| formula | case | theory | remark | result |
|---|---|---|---|---|
| adsorbate-free amorphous InGaZnO4 | one impact of a neutral 35 eV Ar atom, incident along the normal, aimed at a point 0.1 Å from the middle of the widest gap between the top atoms, on a line that passes 1.13 Å from O 1.8 Å below the top and 1.83 Å from Zn 2.4 Å below the top, slab at 0 K, depths below the host's highest atom, negative above it | r²SCAN molecular dynamics | one trajectory, not a mean; a learned potential made the glass | kinetic energy (KE) of the substrate atoms at a simulation time of 1 fs 0.00 eV; kinetic energy (KE) of the substrate atoms at a simulation time of 6 fs 0.00 eV; kinetic energy (KE) of the substrate atoms at a simulation time of 11 fs 0.04 eV; kinetic energy (KE) of the substrate atoms at a simulation time of 16.3 fs 0.90 eV; kinetic energy (KE) of the substrate atoms at a simulation time of 22.1 fs 5.24 eV; kinetic energy (KE) of the substrate atoms at a simulation time of 28.5 fs 8.37 eV |
| fluorinated monoclinic HfO2(-111), with 18.3 F per nm² | one impact of a neutral 5 eV F atom, incident along the normal, aimed at a point 0.1 Å from the highest Hf atom, on a line that passes 0.54 Å from F 1.8 Å above the top and 0.10 Å from Hf at the top, slab at 0 K, depths below the host's highest atom, negative above it | r²SCAN molecular dynamics | the total energy wasn't well conserved; one trajectory, not a mean | kinetic energy (KE) of the substrate atoms at a simulation time of 73.8 fs 1.54 eV; kinetic energy (KE) of the substrate atoms at a simulation time of 92.6 fs 1.54 eV; kinetic energy (KE) of the substrate atoms at a simulation time of 121 fs 2.65 eV; kinetic energy (KE) of the substrate atoms at a simulation time of 148 fs 2.21 eV; kinetic energy (KE) of the substrate atoms at a simulation time of 190 fs 2.68 eV; kinetic energy (KE) of the substrate atoms at a simulation time of 229 fs 2.35 eV |
| WSe2 (monolayer) | one impact of a neutral 5 eV H atom, incident along the normal, aimed at a point 0.1 Å from the highest W atom, on a line that passes 1.84 Å from Se at the top and 1.87 Å from Se at the top, slab at 0 K, depths below the host's highest atom, negative above it | r²SCAN molecular dynamics | one trajectory, not a mean | kinetic energy (KE) of the substrate atoms at a simulation time of 12.1 fs 0.08 eV; kinetic energy (KE) of the substrate atoms at a simulation time of 14.5 fs 0.13 eV; kinetic energy (KE) of the substrate atoms at a simulation time of 16.7 fs 0.14 eV; kinetic energy (KE) of the substrate atoms at a simulation time of 18.8 fs 0.14 eV; kinetic energy (KE) of the substrate atoms at a simulation time of 20.9 fs 0.13 eV; kinetic energy (KE) of the substrate atoms at a simulation time of 23 fs 0.12 eV |
| β-Si3N4(0001) carrying 6.0 nm⁻² F and 6.0 nm⁻² NH | one impact of a neutral 50 eV Ar atom, incident along the normal, on a line that passes 0.15 Å from H 0.7 Å above the top and 0.52 Å from N 0.2 Å below the top, slab at 0 K, depths below the host's highest atom, negative above it | r²SCAN molecular dynamics | one trajectory, not a mean | kinetic energy (KE) of the substrate atoms at a simulation time of 24.1 fs 14.60 eV; kinetic energy (KE) of the substrate atoms at a simulation time of 31.7 fs 16.98 eV; kinetic energy (KE) of the substrate atoms at a simulation time of 76.2 fs 8.18 eV; kinetic energy (KE) of the substrate atoms at a simulation time of 139 fs 8.64 eV; kinetic energy (KE) of the substrate atoms at a simulation time of 185.4 fs 10.68 eV; kinetic energy (KE) of the substrate atoms at a simulation time of 212.6 fs 10.41 eV |